Simulation summary

When an O atom (bonded to 1 In and 3 Ga at 1.84 to 2.33 Å) in amorphous InGaZnO4 (cooled at 3 K/ps) (defect-free, quenched sample 8) is calculated with LAK on r2SCAN geometries (remark: such values missed their lab check; a learned potential made the glass), the C_Q(¹⁷O) is 3.31 MHz.